Computed values

Compound, Case, Theory, Remark, Bader charge of the reacting Ga atom at the transition state [e], Bader charge of the reacting O atom at the transition state [e], Bader charge of the reacting F atom at the transition state [e], Bader charge of the reacting H atom at the transition state [e]
clean β-Ga2O3(010) surface, "etch step *GaF + HF(g) → *GaF-F + H (on 1 O), where F is shared with Ga (HF splitting its H-F bond; once the site has reacted with 1 HF), supercell cross-section 1.37 nm²", r2SCAN+rVV10, "the molecule first splits at other atoms; the saddle covers only a later part of the step; the surface is metastable, as it has a lower form; charges from the smooth valence density", 1.98, -1.31, -0.75, 0.69